Calculated properties

| formula | space group | theory | remark | electron effective mass m* [m_e] |
|---|---|---|---|---|
| trigonal PbCd₃S₃Te | P3m1, no. 156 | DFT-r2SCAN | - | 0.26 |
| Sn2Te5 | C2/m | DFT-r2SCAN | - | 0.20 |
| Rb3K3OTe2 | Fmm2 | WC | - | 0.26 |
| orthorhombic hafnium germanate | Pmn2₁, no. 31 | DFT-PBEsol | - | 0.36 |
| monoclinic C₂MgN₂S₂ | P2₁/c, no. 14 | HSE06+D3(BJ) | - | 1.14 |
| Rb2KInI4 | P2/m | DFT-r2SCAN | doubtful | 0.54 |
| cubic NbTa₃Rb₄O₁₂ | Im3̄m, no. 229 | DFT-PBEsol | - | 0.39 |
| monoclinic W₄Se₃STe₄ | Pm, no. 6 | rVV10 | - | 0.73 |
| InB3N4 | P-43m | LAK | - | 0.77 |
| monoclinic TlSbCl₆ | C2/m, no. 12 | DFT-PBEsol | doubtful | 1.34 |
| tetragonal cadmium aluminate | P4̄2m, no. 111 | TASK | - | 0.42 |
| Ba2Ag5LaSe5S | Cm | DFT-HSE06 | - | 0.57 |
| monoclinic Mg₃LiKO₄ | Cm, no. 8 | DFT-PBEsol | - | 0.38 |
| triclinic Hg₅CdS₄Se₂ | P1, no. 1 | r2SCAN+D3(BJ) | - | 0.45 |
| tetragonal ZnCuAgSiS₄ | I4̄, no. 82 | DFT (LDA) | - | 0.20 |
| tetragonal SrSiP₂ | I4̄2d, no. 122 | DFT-HSE06 | - | 0.53 |
| monoclinic HgPb₂CdSTe₃ | Pm, no. 6 | DFT (LDA) | - | 0.46 |
| rhombohedral Zn₂KBS₃Cl₂ | R32, no. 155 | DFT-r2SCAN | - | 1.91 |
| rhombohedral VAg₃S₃Se | R3m, no. 160 | DFT-PBEsol | doubtful | 4.07 |
| rhombohedral SnAg₂GeCl₆ | R3, no. 146 | DFT-r2SCAN | - | 1.18 |
| Cd5ZnS4Se2 | Pmm2 | WC | - | 0.10 |
| trigonal Hf₂ZrS₂Se₄ | P3m1, no. 156 | r2SCAN+D3(BJ)+SOC | - | 0.62 |
| monoclinic Zn₂Mg₃O₅ | C2/m, no. 12 | PBEsol+U | - | 0.29 |
| rhombohedral BaSrNBr | R3̄m, no. 166 | TASK | - | 0.60 |
| monoclinic P₂Se | P2₁/m, no. 11 | r2SCAN+D3(BJ) | doubtful: the gap is so narrow that the bands may be inverted | 0.21 |
| tetragonal PbBa₄TeSe₄ | I4/m, no. 87 | DFT-PBEsol | doubtful | 0.44 |
| orthorhombic Cd₃MgSeS₃ | Amm2, no. 38 | DFT-PBEsol | - | 0.13 |
| orthorhombic In₂ScN₃ | Immm, no. 71 | DFT-PBEsol | - | 0.13 |
| monoclinic TlRb₅C₂O₆F₂ | Pm, no. 6 | DFT-r2SCAN | - | 1.15 |
| monoclinic AlGa₂ScN₄ | P2/m, no. 10 | DFT-PBEsol | - | 0.29 |
| triclinic HfSr₄Ge₃O₁₂ | P1̄, no. 2 | WC | - | 0.39 |
| hexagonal AgBa₂LiSb₂ | P6̄m2, no. 187 | DFT (LDA) | doubtful: the gap is so narrow that the bands may be inverted | 0.29 |